DFT-r2SCAN predicts that a neutral interstitial Cu atom in AlInMgO4 (R3m, No. 160) (28-atom cell, chemical potentials of the pure elements) has a defect formation enthalpy ΔH_f of 4.82 eV.

optB86b-vdW gives a neutral N vacancy defect in w-BN (P6_3mc, No. 186) (48-atom supercell, B-rich conditions) (remark: doubtful: it includes the strain energy of another functional's geometry) a defect formation enthalpy ΔH_f of 5.36 eV.

PW91 predicts that a neutral N vacancy defect (next to 6 Ti) in SnTi2CN2 (P3m1, No. 156) (24-atom cell, chemical potentials of the pure elements) (remark: doubtful: it includes the strain energy of another functional's geometry) has a defect formation enthalpy ΔH_f of 4.07 eV.

DFT-PBEsol predicts that neutral Nd on the Rh site in Rh2NdSi2 (I4/mmm, No. 139) (25-atom cell, chemical potentials of the pure elements) has a defect formation enthalpy ΔH_f of 3.93 eV.

DFT-PBE predicts that neutral Sn on the Si site (site 1 of 2) in ordered Sn1.5Ge0.5SiN4 (Pm, No. 6) (28-atom cell, chemical potentials of the pure elements) (remark: doubtful) has a defect formation enthalpy ΔH_f of 3.33 eV.

rev-vdW-DF2 predicts that a neutral W vacancy defect (site 3 of 4) in ordered WSe1.75Te0.25 (P3m1, No. 156) (36-atom cell, chemical potentials of the pure elements) (remark: doubtful: it includes the strain energy of another functional's geometry) has a defect formation enthalpy ΔH_f of 3.16 eV.

SevenNet-l3i5 (machine-learned potential) gives a neutral interstitial O atom in ordered In0.5Ga0.25Al0.25N (I-4, No. 82) (32-atom cell, chemical potentials of the pure elements) a defect formation enthalpy ΔH_f of 0.93 eV.

SevenNet-0 (machine-learned potential) gives a neutral Ti vacancy in BaSrTi2O6 (I4mm) (30-atom cell, from the pure elements) a defect formation enthalpy ΔH_f of 14.04 eV.

MACE-MPA-0+D3(BJ) (machine-learned potential) predicts that a neutral Si vacancy defect in orthorhombic SiS2 (36-atom supercell, S-rich conditions) has a defect formation enthalpy ΔH_f of 2.21 eV.

DFT-r2SCAN predicts that a neutral Li vacancy defect in YLi2 (Fd-3m, No. 227) (24-atom supercell, Y-rich conditions) (remark: doubtful: it includes the strain energy of another functional's geometry) has a defect formation enthalpy ΔH_f of 0.94 eV.

DFT-r2SCAN gives neutral Te on the Pt site in PtTe2 (P-3m1, No. 164) (27-atom supercell, Te-rich conditions) (remark: doubtful) a defect formation enthalpy ΔH_f of 0.98 eV.

DFT-PBE predicts that a neutral C vacancy in magnesite (MgCO3) (R-3c) (40-atom cell, from the pure elements) has a defect formation enthalpy ΔH_f of 9.97 eV.

SevenNet-0 (machine-learned potential) gives a neutral Mo vacancy defect (site 1 of 2) in ordered W0.5Mo0.5N (P3m1, No. 156) (32-atom cell, chemical potentials of the pure elements) a defect formation enthalpy ΔH_f of 0.75 eV.

DFT (LDA) gives a neutral Ta vacancy defect in ZrTaS4 (P2/m, No. 10) (24-atom cell, chemical potentials of the pure elements) (remark: doubtful: it includes the strain energy of another functional's geometry) a defect formation enthalpy ΔH_f of 4.63 eV.

DFT-PBE predicts that neutral Ni on the Si site (next to 1 Co and 3 Ni) in NiCoSi4 (P-1, No. 2) (36-atom cell, chemical potentials of the pure elements) (remark: doubtful: it includes the strain energy of another functional's geometry) has a defect formation enthalpy ΔH_f of 0.71 eV.

vdW-DF-C09 gives neutral Te on the Cd site in Zn3Cd3TeS2Se3 (P31m, No. 157) (36-atom cell, chemical potentials of the pure elements) (remark: doubtful: it includes the strain energy of another functional's geometry) a defect formation enthalpy ΔH_f of 2.59 eV.